Within PET-OMat-S (machine-learned potential), neutral antisite Ca on the Cu sublattice (CaCu) (site 1 of 3) in calcium copper gallium silicide Ca2Cu4GaSi3 (space group P-4m2) (30-atom host supercell, chemical potentials taken from the elemental phases) is found to have a defect formation energy of 1.86 eV.
cubic perovskite RbPbBr3 was studied in DFT-r2SCAN, where its mean electron mass equals 0.22 m_e.
the calcium chromium tantalum oxide Ca2CrTaO6 (space group C2/m) was studied in DFT-PBEsol (remark: not the ground state), where its largest spin moment on one atom equals 2.398 μB.
WMoSi3C5 (space group R3m) was studied in HLE17 (remark: doubtful: the average over energy may be far from the value at the Fermi level itself, and can even change the other way), where its density of states within about 0.4 eV of the Fermi level equals 0.405 states/eV per atom.
Within r²SCAN+rVV10+SOC, the (110) surface of InGaAsSb (space group P2221) (4.3 Å film) (remark: doubtful: it includes the strain energy of another functional's geometry) is found to have a surface energy of 0.50 J/m2.
Within r²SCAN+D3(BJ), Pb substituting for Sn in HfZr2SnSe8 (space group P-3m1) (1 in 4) is found to have a substitution energy of 1.07 eV.
Within r²SCAN+rVV10, the niobium molybdenum chromium carbide NbMoCr2C2 (space group P4mm) is found to have a density of states within about 0.4 eV of the Fermi level of 0.628 states/eV per atom.
A neutral Cu vacancy (next to 4 Al, 2 Cu and 2 V) in VCu5Al2 (space group Pmmm) (32-atom cell, from the pure elements) was studied in DFT-r2SCAN, where its defect formation energy equals 0.88 eV.